Calculated properties

## SnSi<sub>5</sub>Ge<sub>6</sub> (C2)
PET-MAD-S 1.6 (machine-learned potential) results
elastic Debye temperature: 370.2 K